DFT results

[HSE06 on r2SCAN geometries] low-density a-InGaZnO4 model with ρ = 5.24 g·cm⁻³, Ga atom (bonded to 4 O; 3.98 Å from the defect) at an O vacancy (charge +2; the missing O was bonded to 1 In and 2 Zn; nearest metals Zn at 2.2 Å, In at 2.4 Å, Zn at 3.0 Å, Ga at 3.1 Å and Ga at 3.2 Å) (remark: such values missed their lab check; a learned potential made the glass): ⁷¹Ga quadrupole coupling constant (C_Q) = -16.3 MHz